DFT results

Q: What does PBE0-D3(BJ) on r2SCAN+rVV10 geometries give for the reaction B-O + HCl → B-Cl + H-O of one molecule with one B-O bond in borosilicate glass with four B to 15 Si (modelled as Si30B8O72) (at one 1.36 Å bond picked for a low transition state, with the attacked B bonded to 3 O, and the leaving O to 1 B and 1 Si at an angle of 138° to the bond) (remark: not checked against measurements; the glass is a bond-switching model)?
A: The energy of the unreacted molecule adjacent to the bond vs. the isolated molecule and guest-free glass is -0.42 eV.

Q: What does r2SCAN ΔSCF give for Si on Al's site next to Si on Al's site in zinc-blende AlAs (F-43m) (charge 0, atom: Si with 3 As at 2.40 Å and 3 Al at 2.94 to 2.96 Å, part of the defect) (remark: such values missed their lab check; one k-point can split like atoms by about 0.3 eV; the frozen core may make Si's shifts 10 to 20% too large)?
A: The initial-state contribution to the Si 2p core-level shift relative to substitutional Si on the Al site in charge state +1 is -1.61 eV.

Q: What does r2SCAN with semicore states give for a Zn atom (bonded to 4 O at 1.94 to 2.11 Å) in amorphous Ga-Zn oxide (Ga:Zn = 5:1) (defect-free, quenched sample 4) (remark: such values missed their lab check; a learned potential made the glass)?
A: The ⁶⁷Zn quadrupole coupling constant (C_Q) is 23.7 MHz.

Q: What does HSE06-D3(BJ) on r2SCAN+rVV10 geometries give for a parallel bilayer of CdI2-type ZnBr2 on HfSe2 in AbC CaB stacking (sites lettered from the bottom, anions in capitals, strained to a common lattice) (remark: not checked against measurements; sensitive to the layer spacing, which this method didn't relax)?
A: The total energy relative to the AbC AbC-stacked bilayer is 95.32 meV per unit cell.